Calculated properties

IrCoSc8 in P-1, #2
functional: BLYP
remark: doubtful: it includes the strain energy of another functional's geometry
ΔE_mix vs. I4/m Sc4Co and I4/m Sc4Ir: -1.777 meV atom⁻¹